Crystal  Symmetry  System  Method  Remark  Result
oxygen interstitial close to the amorphous Al$_{2}$O$_{3}$/amorphous In$_{3}$GaZn$_{2}$O$_{8}$ interface  -  within amorphous Al$_{2}$O$_{3}$, 1.3 Å off interface 1, attached to 2 O in charge state q = +2, to 3 Al in charge state q = -2  TASK  one site in one model; the glass itself may hold the carrier; includes a wider rearrangement of the stack; not converged with the cell's size; the same calculation in HSE06 missed its lab check  transition level above valence band of amorphous In3GaZn2O8 (+1/0) 0.19 eV
cubic GaAs  -  boron–vacancy defect pair ($\mathrm{B_{Ga}}$–$\mathrm{V_{As}}$), net magnetization 0 μB (q = +1), 1 μB (q = 0), metastable geometry for q = 0  HISS  from an extrapolated curve; such barriers missed their lab check, and real ones can be far lower  classical capture barrier from the configuration-coordinate curves (hole capture at charge 0) 0.79 eV
gas-phase dissociative ionization e⁻ + TiCl3(NMe2) → TiCl3 + NMe2⁺ (rearranged) + 2 e⁻  -  -  r²SCAN-D4//ωB97X-D3(BJ)  not checked against measurements  thermochemical threshold energy at 0 K 9.17 eV
HO$_{2}$⁻-mediated Si–H bond oxidation of the Si model cluster SiH(SiH$_{3}$)(OH)–H in water  -  microsolvated by 3 additional H2O, c(etchant) = 1 mol/L, oxidation in multiple steps  r²SCAN-D4/SMD//B3LYP-D4  this method missed its lab check; the change with temperature is unreliable  log10 of the Eyring rate per bond in s⁻¹ (80 °C, 1 mol/L of etchant) 8.1
a shorted capacitor of polar (Pca21) Hf0.5Zr0.5O2 (111) between Ir(111) electrodes  -  6 cation planes thick, ordered alloy, fcc Ir strained to fit the film, abrupt single-domain model, polarization counted from cubic fluorite, with 1/2 O added and 1/2 H added for each outermost cation at its top interface, polarized away from the top interface  LDA on r²SCAN+rVV10 geometries  not checked against measurements  out-of-plane electric field in the film (negative if it opposes the polarization) -1.5 MV/cm
metathesis reaction SnH$_{2}$Cl$_{2}$ + SiH$_{4}$ → SnH$_{3}$Cl + SiH$_{3}$Cl in the gas phase  -  -  PW6B95-D3(BJ)//ωB97X-D3(BJ)  not checked against measurements  reaction enthalpy at 298 K -1.3 kJ/mol
Ta$_{4}$N$_{3}$  I4/mmm  interstitial carbon ($\mathrm{C_{i}}$) diffusion, C replacing and ejecting N, fastest direction in the (001) plane, under 1 bar CH$_{4}$ + 1 bar H$_{2}$, assuming dilute solution and no compound  r²SCAN + harmonic transition-state theory  not checked against measurements; a lower path may have been missed; beyond the dilute limit, so only a formal value  log10 of the permeability in atoms/(m s) (400 °C) -7.9; log10 of the permeability in atoms/(m s) (800 °C) 5.7
wurtzite GaN  P63mc  Sc on Ga's site next to interstitial H, in its lowest form at each charge  DD-r²SCAN  not checked against measurements  relaxation volume (charge +1, Fermi level at the valence band top) 8.6 Å³; relaxation volume (charge +1, Fermi level at the conduction band bottom) 14.6 Å³; slope of the formation energy with tensile biaxial strain in the (001) plane (charge +1, Fermi level at the valence band top) -218 meV/%; slope of the formation energy with tensile strain under uniaxial stress along [100] (charge +1, Fermi level at the valence band top, minimum over orientations) -90 meV/%; slope of the formation energy with tensile strain under uniaxial stress along [100] (charge +1, Fermi level at the valence band top, maximum over orientations) -65 meV/%
CuAu-I ordered InGaAs2  P-4m2  S on As's site next to Zn on Ga's site, In and Ga in alternate (001) planes (the real alloy is mostly random), charge 0, Cs symmetry  r2SCAN meta-GGA  -  bond length S-Ga (at the defect, 64-site cell, one k-point) 2.464 Å; net spin moment 0 μB
heavily tin-doped AlN (P63mc, 6.25% of the aluminum replaced, 3.0×10²¹ dopant atoms/cm³)  -  non-SOC calculation, ordered array of neutral impurities, host at its undoped r2SCAN lattice constants  TASK on r²SCAN geometries  not checked against measurements; its carriers are neither clearly free nor bound  calculated mean energy of the majority-spin impurity band in the gap (above the valence band edge) 4.09 eV; calculated bottom of the majority-spin impurity band in the gap (above the valence band edge) 3.46 eV; calculated top of the majority-spin impurity band in the gap (above the valence band edge) 4.38 eV; filling of the majority-spin impurity band in the gap 99 %; share on Sn of the majority-spin impurity band in the gap 32 %; share on Sn's neighbors of the majority-spin impurity band in the gap 56 %
gas-phase protolysis Ru(C2H5)Cp(CO)2 + CH3CH2OH → Ru(CH3CH2O)Cp(CO)2 + C2H6  -  -  transition-state theory with Eckart tunneling on ωB97M-V//ωB97X-D3(BJ)  this method missed its lab check on rates  log10 of the rate constant in cm³ molecule⁻¹ s⁻¹ (100 °C, high-pressure limit) -44.3; log10 of the rate constant in cm³ molecule⁻¹ s⁻¹ (200 °C, high-pressure limit) -38.2; log10 of the rate constant in cm³ molecule⁻¹ s⁻¹ (300 °C, high-pressure limit) -34.2; log10 of the rate constant in cm³ molecule⁻¹ s⁻¹ (400 °C, high-pressure limit) -31.4
amorphous mixed oxide of indium, gallium and zinc in the atomic proportions 2:3:1  -  O atom (bonded to 1 In, 1 Ga and 2 Zn; 2.70 Å from the defect) at an O vacancy (charge +2; the missing O was bonded to 2 In, 1 Ga and 1 Zn; nearest metals In at 2.0 Å, Zn at 2.0 Å, In at 2.4 Å, Ga at 2.6 Å and Ga at 3.6 Å)  HSE06 on r²SCAN geometries  such values missed their lab check; a learned potential made the glass  quadrupole coupling C_Q of ¹⁷O 4.35 MHz
Si$_{2}$N$_{2}$O (amorphous, surface groups per nm²: 1.7 NH$_{2}$, 3.4 OH, 3.4 NH)  -  etch step (*NH)2(*O)SiF + HF(g) → (*NH)2SiF2 + *OH (HF breaking the Si-O back bond), Si–F = 1.59 Å, Si–O = 1.64 Å and Si–N = 1.69/1.71 Å at the reacting Si before scission of its 1.64 Å bond, 1.18 nm² supercell  RPBE//r²SCAN+rVV10  r2SCAN+rVV10 missed its lab check on barriers; a higher saddle may lie on the way; its edge-sharing tetrahedra may be unusually reactive; one patch of a glass that a learned potential made; one site of one small amorphous model; the surface is metastable, as it has a lower form  activation barrier (from the adsorbed state) 1.94 eV
amorphous oxide of In and Ga in the atomic ratio 1:5  -  H atom (neighbours Ga at 1.58 Å (which has 4 O); nearest O at 2.56 and 2.73 Å) at an O vacancy holding two H (charge +2; as one H on metal and a hydroxyl; the missing O was bonded to 3 Ga; nearest metals Ga at 1.9 Å, Ga at 2.2 Å, Ga at 2.3 Å, In at 3.5 Å and Ga at 3.7 Å)  LAK on r²SCAN geometries  such values missed their lab check, which had only other elements; a learned potential made the glass  quadrupole coupling C_Q of ²H 0.086 MHz; field-gradient asymmetry η 0.07
reaction Rh(acac)(cod)* → Rh(cyclo[CH2CH2CHCHCH2CHCHCH])(acac)* + H* on Rh(211) precovered with 11.2 B per nm²  -  1.78 nm² cell, acac: acetylacetonate, cod: 1,5-cyclooctadiene  rev-vdW-DF2  this method missed its lab check on clean surfaces' barriers; the surface itself rearranges; the barrier may be far too high, as the path may not begin at the reactant's lowest pose  activation barrier from the adsorbed reactant 0.86 eV
CH$_{3}$CH$_{2}$CH$_{2}$N(CH$_{3}$)CH$_{3}$ adsorbed on the NiSi (010) facet terminated by nickel and silicon (b axis shortest, c axis longest)  -  -  r²SCAN+rVV10//rev-vdW-DF2  the same calculation in rev-vdW-DF2 missed its lab check  adsorption energy (negative if bound) -1.52 eV; formation energy (against CH4(g), NH3(g) and H2(g)) 2.82 eV
monoclinic ZrO2  P21/c  Hf on Zr's site next to interstitial O, charge -1, spin 1/2, about C1 symmetry, nucleus: Zr with 8 O at 2.06 to 2.37 Å, 2.35 Å from the atom with the most spin  HSE06 hybrid DFT  this charge is never the stable one  quadrupole coupling eQVzz/h of ⁹¹Zr -33.6 MHz; field-gradient asymmetry η 0.81; net spin on the atom (in its Voronoi cell) -0.005 electrons; net s spin on the atom (in its PAW sphere) -0.001 electrons; net d spin on the atom (in its PAW sphere) -0.004 electrons
the gas-phase dissociation SbCl3(py)⁺ → SbCl2(py)⁺ + Cl  -  py: pyridine  ωB97M-V//ωB97X-D3(BJ)  not checked against measurements  dissociation energy at 0 K 0.77 eV
cubic Y$_{2}$O$_{3}$  -  fluorine–germanium defect pair ($\mathrm{F_{O}}$–$\mathrm{Ge_{Y}}$), charge -1, spin 1/2, on the Y site with 6 O at a mean 2.28 Å, about C1 symmetry, nucleus: Y with 1 F at 2.22 Å and 5 O at 2.23 to 2.34 Å, 3.48 Å from the atom with the most spin  r²SCAN on HSE06 geometries  -  net spin on the atom (in its Voronoi cell) 0.056 electrons
Ti$_{2}$N  P4$_{2}$/mnm  Ar bound to the N vacancy, Ar in 6-fold Ti coordination  r2SCAN meta-GGA  not checked against measurements  binding energy of interstitial Ar to the vacancy (positive if they attract, without zero-point energy) 1.11 eV; binding energy of interstitial Ar to the vacancy (positive if they attract, with zero-point energy) 1.10 eV
MgZn3Se4  P-43m  Ta on Zn's site, an ordered alloy, with the pure elements as reservoirs  r²SCAN with HSE06 band edges  not checked against measurements  formation energy with Fermi level in mid gap 2.17 eV; most stable charge with Fermi level in mid gap 1 e
amorphous In-Ga-Zn oxide (In:Ga:Zn = 3:2:1)  -  O atom (bonded to 4 In; 3.20 Å from the defect) at an O vacancy holding two H (charge +2; as one H on metal and a hydroxyl; the missing O was bonded to 2 In and 1 Ga; nearest metals In at 2.0 Å, In at 2.1 Å, Ga at 2.8 Å, Ga at 3.0 Å and Ga at 3.4 Å)  r2SCAN meta-GGA  such values missed their lab check; a learned potential made the glass; the sign means little, as η is near 1  quadrupole coupling C_Q of ¹⁷O -1.02 MHz; field-gradient asymmetry η 0.99
amorphous mixed oxide of indium, gallium and zinc in the atomic proportions 1:3:6  -  Ga atom (bonded to 4 O; 2.89 Å from the defect) at interstitial H (charge -1; as H on metal; nearest metals Zn at 1.6 Å, Zn at 1.7 Å, Zn at 2.8 Å, Zn at 2.8 Å and Ga at 2.9 Å)  r2SCAN meta-GGA  such values missed their lab check; a learned potential made the glass; usually not the lowest form at this charge; includes a lasting rearrangement of the glass  quadrupole coupling C_Q of ⁷¹Ga -11.4 MHz; field-gradient asymmetry η 0.61
orthorhombic Sb$_{2}$S$_{3}$  -  zirconium-on-antimony substitution ($\mathrm{Zr_{Sb}}$), Wyckoff 4c, CN = 5 (S), d$_{avg}$ = 2.70 Å  DD-RSH-CAM  -  distance from the Zr atom to its nearest neighbour, S (charge +1) 2.59 Å; displacement of the Zr atom from the lattice site (charge +1) 0.32 Å; distance from the Zr atom to its nearest neighbour, S (charge -1) 2.59 Å; displacement of the Zr atom from the lattice site (charge -1) 0.34 Å